Calculated properties

| Formula | Symmetry | Theory | Remark | Result | experiment |
|---|---|---|---|---|---|
| ThOF2 | Pm | r2SCAN meta-GGA | - | density 7.65 g/cc; cohesive energy 6.92 eV per atom | ThOF2 (phase not stated): density 9.1 g/cm³ |
| Li₂CuMn₃O₈ | No. 8 | r2SCAN meta-GGA | the magnetic order is undecided | net magnetic moment μ 0.57 μB/atom | - |
| KCrSn₂O₆ | No. 193 | r2SCAN meta-GGA | - | net magnetic moment μ 0.00 μB/atom | - |
| Ba₂CeTaO₆ | No. 12 | r2SCAN meta-GGA | - | E_form -3.39 eV per atom | - |